DFT results

[DD-PBE0 on HSE06 geometries] wurtzite AlN (P6₃mc, No. 186), complex of a B atom occupying an Al lattice site and a Mg atom occupying an Al lattice site, charge +1, spin 1, about Cs symmetry, nucleus: Al with 4 N at 1.87 to 1.91 Å, 5.88 Å from the atom with the most spin, mean of 2 alike (remark: the isotropic part lacks core polarization): ²⁷Al isotropic hyperfine coupling constant = -12.6 MHz, axial part b of the aluminum-27 hyperfine interaction (A∥ = A_iso + 2b) = 0.48 MHz
[PBEsol on HSE06 geometries] sapphire (Al₂O₃), complex of a C atom occupying an Al lattice site and an Al-site vacancy, charge 0, spin 1, about C1 symmetry, nucleus: Al with 6 O at 1.81 to 2.05 Å, 10.75 Å from the atom with the most spin (remark: the ground state is unsure; the isotropic part lacks core polarization): ²⁷Al isotropic hyperfine coupling constant = -7.79 MHz, axial part b of the aluminum-27 hyperfine interaction (A∥ = A_iso + 2b) = 0.20 MHz